## Ag2MgCa3 (P4/mmm)
DFT-r2SCAN results
bare intraband plasma frequency ħω_p: 5.58 eV
lowest bare plasma energy over all polarisations: 5.41 eV
lowest plasmon frequency: 9.99 eV
quasi-static Q_LSPR (−ε_1/ε_2) at 633 nm: 1.1
solar absorptance α_s (opaque): 28 %
T_vis of a 10 nm film: 48 %